monteponite (CdO), (110) slab, 8.3 Å thick film / DFT-PBEsol / electronic density of states near the Fermi level (within about 0.2 eV): 0.216 states/eV per atom
La3In, film, in (111) orientation,, thickness ≈ 9 Å, Sn substituted for the outermost In / DFT (LDA) / electronic density of states near the Fermi level (within about 0.2 eV): 1.234 states/eV per atom
CoFe in No. 65 / DFT (LDA) / electronic density of states near the Fermi level (within about 0.2 eV): 0.989 states/eV per atom / ⟨v_F⟩: 3.317 10⁵ m/s / spin polarization near the Fermi level: -65.89 % / highest spin moment of any atom: 2.583 Bohr magnetons; vs experimental value: CoFe (Pm-3m): ordered moment 2.9 μB (for Fe, ordered alloy, neutron diffraction and magnetometer)
Zr4CN3 in No. 12, (010) slab, 6.5 Å thick film / DFT-r2SCAN / electronic density of states near the Fermi level (within about 0.2 eV): 0.452 states/eV per atom
TaWMo2S8 in No. 8, nanosheet, 1L nanosheet / DFT (LDA) / electronic density of states near the Fermi level (within about 0.2 eV): 0.270 states/eV per atom
TiHfCN in No. 160, (11-20) slab, 7.9 Å thick film / DFT-PBE / electronic density of states near the Fermi level (within about 0.2 eV): 0.291 states/eV per atom
HfZrSe2Te2 in No. 12, nanosheet, 2-layer-thick film / rVV10 / electronic density of states near the Fermi level (within about 0.2 eV): 0.190 states/eV per atom
ZrTiSi2 in P21/m / DFT-PBE / electronic density of states near the Fermi level (within about 0.2 eV): 0.291 states/eV per atom
MoCo2B4 in Immm / DFT-r2SCAN / electronic density of states near the Fermi level (within about 0.2 eV): 0.255 states/eV per atom
hcp Ru in No. 194 / DFT (LDA) / electronic density of states near the Fermi level (within about 0.2 eV): 0.831 states/eV per atom
fcc Ca, (110) slab, 5.8 Å thick film / DFT-PBEsol / electronic density of states near the Fermi level (within about 0.2 eV): 1.605 states/eV per atom
Ni3AgZn4 in No. 65, (010) slab, 12.0 Å thick film / DFT-PBE / electronic density of states near the Fermi level (within about 0.2 eV): 0.426 states/eV per atom
Lu in No. 194, (0001) slab, 16.4 Å thick film / DFT-PBEsol / electronic density of states near the Fermi level (within about 0.2 eV): 2.179 states/eV per atom
ZrVWC2 in No. 160, (11-20) slab, 4.6 Å thick film / DFT-r2SCAN / electronic density of states near the Fermi level (within about 0.2 eV): 0.477 states/eV per atom
CuSnO2 in No. 99, nanosheet, 2-layer-thick film / DFT-PBEsol (remark: doubtful) / electronic density of states near the Fermi level (within about 0.2 eV): 0.369 states/eV per atom
NbW2S4Se2 in No. 8, nanosheet, 2-layer-thick film / DFT (LDA) / electronic density of states near the Fermi level (within about 0.2 eV): 0.391 states/eV per atom
4H-Au in P63/mmc / DFT-PBEsol / electronic density of states near the Fermi level (within about 0.2 eV): 0.294 states/eV per atom / ⟨v_F⟩: 12.92 10⁵ m/s
RuCoAl2 in No. 123, (110) slab, 4.1 Å thick film / PW91 / electronic density of states near the Fermi level (within about 0.2 eV): 1.388 states/eV per atom
HfTaSe4 in No. 12, nanosheet, 1L nanosheet / DFT (LDA) / electronic density of states near the Fermi level (within about 0.2 eV): 0.395 states/eV per atom
RuPd2NiGe2 in P4/nmm, (100) surface, 7.3 Å film / DFT-PBEsol / electronic density of states near the Fermi level (within about 0.2 eV): 0.721 states/eV per atom
TaSTe in No. 119, (001) slab, 5.2 Å thick film / vdW-DF2 / electronic density of states near the Fermi level (within about 0.2 eV): 0.476 states/eV per atom
rock-salt HfN, (001) slab, 11.3 Å thick film / DFT-PBE / electronic density of states near the Fermi level (within about 0.2 eV): 0.330 states/eV per atom
TaNb2 in No. 69 / DFT-PBE / electronic density of states near the Fermi level (within about 0.2 eV): 1.458 states/eV per atom / ⟨v_F⟩: 4.645 10⁵ m/s
Ta2NbGe6 in No. 21 / optB88-vdW / electronic density of states near the Fermi level (within about 0.2 eV): 0.379 states/eV per atom
Al4P2S3, (11-20) film, about 8 Å thick (on the ordered crystal's own axes) / r²SCAN+D3(BJ) (remark: doubtful) / electronic density of states near the Fermi level (within about 0.2 eV): 0.493 states/eV per atom
FePd in No. 194, (10-10) slab, 9.3 Å thick film / DFT-PBEsol / electronic density of states near the Fermi level (within about 0.2 eV): 0.812 states/eV per atom / spin polarization near the Fermi level: -61.96 % / highest spin moment of any atom: 2.972 Bohr magnetons
W3Mo2 in No. 12, (100) slab, 13.0 Å thick film / DFT-PBEsol / electronic density of states near the Fermi level (within about 0.2 eV): 0.743 states/eV per atom
CoSi2, (111) film, about 9 Å thick / DFT-PBE / electronic density of states near the Fermi level (within about 0.2 eV): 0.654 states/eV per atom
CuAuSn, film, in (001) orientation,, thickness ≈ 13 Å, indexed as {001} in the underlying tetragonal cell / DFT-PBEsol / electronic density of states near the Fermi level (within about 0.2 eV): 0.411 states/eV per atom
rock-salt ZrC in Fm-3m, (001) surface, 9.4 Å film / DFT-PBEsol / electronic density of states near the Fermi level (within about 0.2 eV): 0.156 states/eV per atom
EuZn2PAs in No. 156 / DFT-PBEsol / electronic density of states near the Fermi level (within about 0.2 eV): 0.685 states/eV per atom / spin polarization near the Fermi level: 94.11 % / highest spin moment of any atom: 6.553 Bohr magnetons
CdAl2 in No. 71, (100) slab, 7.2 Å thick film / DFT-PBEsol (remark: doubtful) / electronic density of states near the Fermi level (within about 0.2 eV): 0.412 states/eV per atom